{"formula": "CsZn₄P₂As", "sg": "P4/mmm, no. 123", "xc": "DFT-PBEsol", "cell volume per atom [A^3/atom]": 21.4}